r2SCAN+rVV10 gives the polar Pca2₁ phase of HfO₂ with 6.25 cat.% Y and compensating vacancies on 1.56% of O sites (biaxially strained (-2%) (001) film, single Hf₃₀Y₂O₆₃ SQS, coherent polarization reversal through the tetragonal structure) a mean displacement of the anion sublattice relative to the cation sublattice of 0.557 angstrom and an effective charge of an anion over its travel of -2.02 e.